DFT results

Calculations on UNi4Sn [F-43m] with DFT-r2SCAN yield a bulk modulus of 159 GPa.
With r2SCAN+rVV10, we obtain for C14H26Cu2N4O10 [P-1] an electron mass (at 17° from c) of 5.0 m_e and an electron mass (at 14° from a) of 11 m_e.
Calculations on SrCu3O4 [P4/mmm] with DFT-r2SCAN yield an elastic constant (C11) of 339 GPa, an elastic constant (C12) of 129 GPa, an elastic constant (C13) of 31.8 GPa, an elastic constant (C33) of 81.2 GPa, an elastic constant (C44) of 18.7 GPa and an elastic constant (C66) of 70.7 GPa.
With DFT-r2SCAN, we obtain for Cs2RbCdF6 [Fm-3m] a states at the Fermi level of 0.56 per eV per atom.